MnNiB2P2 (space group No. 6), ε_biax = +2.4% in the (010) plane | MACE-MPA-0 (machine-learned potential) | energy relative to the unstrained cell: 9.511 meV/atom | mean in-plane stress, positive in tension: 5.715 GPa
NbWTe4 (space group No. 187) | rev-vdW-DF2 | volume: 26.0 Å³ per atom